| Crystal | Space group | Theory | Result |
|---|---|---|---|
| Sr$_{2}$VO$_{4}$Cl | Pbcm | DFT-r2SCAN | Cl quadrupolar coupling magnitude 5.94 MHz; highest Cl NQR frequency 3.01 MHz |
| LaRhPdSn$_{2}$ | P2$_{1}$/m | DFT-r2SCAN | elastic constant C$_{46}$ -12.0 GPa |
| Sc$_{5}$Cu | C2/m | DFT-r2SCAN | avg. Bader vol. (Sc) 19.7 Å³; avg. Bader vol. (Cu) 29.6 Å³ |
| ordered Ba$_{0.8}$Sr$_{0.2}$Te | I4/mmm | r2SCAN+rVV10 | conduction-band density-of-states effective mass 0.71 m0; conduction band effective density of states N$_{c}$ at 300 K 1.5e+19 cm⁻³; E$_{CB2}$ − E$_{CB1}$ 0.10 eV; m$_{h}$* 0.68 m0; valence band DOS mass 1.6 m0; effective valence band density of states (300 K) 5e+19 cm⁻³ |
| BaLaAl | Cmcm | DFT-r2SCAN | mean atomic volume 42.0 Å^3/atom |
| KUI$_{6}$ | C2/m | r2SCAN+rVV10 | electron effective mass along a direction 18° from [100] 6.2 m0; electron effective mass at 18° from the normal to the ab plane 8.6 m0; conduction-band effective mass along b 21 m0 |
| Sr$_{3}$CaNi | Pm-3m | DFT-r2SCAN | D(E$_{F}$) 0.65 per eV per atom |
| cubic scandium oxide | Ia-3 | DFT-r2SCAN | VB1–VB2 splitting 0.00 eV |
| CuAu$_{3}$Zn$_{8}$ | Fmmm | DFT-r2SCAN | interband ε$_{2}$ at 0.5 eV 96; interband ε$_{2}$ at 0.75 eV 43; interband ε$_{2}$ at 1 eV 31; interband ε$_{2}$ at 1.25 eV 22; interband ε$_{2}$ at 1.5 eV 16; interband ε$_{2}$ at 2 eV 13 |
| Ba$_{3}$Ir$_{4}$Si$_{16}$ | I4/mmm | DFT-r2SCAN | absorption cross section per particle volume (C$_{abs}$/V) for a small sphere immersed in water, 400 to 700 nm 18 μm²/μm³; absorption cross section per particle volume (C$_{abs}$/V) for a small sphere immersed in water, 700 to 1350 nm 5.9 μm²/μm³ |
| W$_{5}$RuIr$_{4}$ | P4/mmm | DFT-r2SCAN | DOS at the Fermi level (SOC included) 0.53 per eV per atom; atomisation energy per atom including spin-orbit effects 7.18 eV/atom |
| Pd$_{6}$Ag$_{5}$Au | Cmmm | DFT-r2SCAN | ε′(633 nm) -6.1; ε$_{2}$ at 633 nm 14 |